DFT results

| Crystal | Space group | Case | Method | Remark | Result |
|---|---|---|---|---|---|
| rhombohedral Mo2AlC | R3m, #160 | - | LDA | doubtful: it includes the strain energy of another functional's geometry | formation enthalpy -0.2 eV atom⁻¹ |
| rhombohedral KLi2Sb | R3m, #160 | Te substitutional on Sb (Te_Sb), on 1 of 8 sublattice sites | HSE06 | doubtful: the moment doesn't fit the electron count, so bands are partly filled on this k-mesh | calculated widest gap in the density of states around EF 0.452 eV; calculated HOMO-LUMO energy gap ΔEHL 0.000 eV; cell spin magnetic moment 0.750 Bohr magnetons; max. atomic spin moment ms 0.008 Bohr magnetons |
| orthorhombic ordered In0.75Al0.25P0.5Sb0.5 | Amm2, #38 | - | HSE06 | - | calculated widest gap in the density of states around EF 0.691 eV; calculated HOMO-LUMO energy gap ΔEHL 0.691 eV |
| rhombohedral Ti2ZrS3Se3 | R3, #146 | - | r2SCAN+D3(BJ) | - | calculated E_gap 0.2 eV |
| CuH6N2Br | C2/c | Zn substituting for Cu, 1 in 4 | PBEsol+D3(BJ) | doubtful: it includes the strain energy of another functional's geometry | substitution energy 1.2 eV |
| delafossite CuFeO2 | R-3m, #166 | Zn substitutional on Cu (Zn_Cu), 25% Zn substitution | PBEsol | doubtful: the cells may be in different spin or electronic states, so their differences needn't come from the stated change | cell spin magnetic moment 14.63 Bohr magnetons; max. atomic spin moment ms 3.485 Bohr magnetons |
| orthorhombic In5Al | Cmmm, #65 | - | HSE06 | doubtful | DOS within ~0.4 eV of EF 0.422 states/eV per atom |
| La5SnTe4 | I4/m | - | optPBE-vdW | - | DOS within ~0.4 eV of EF 0.652 states/eV per atom |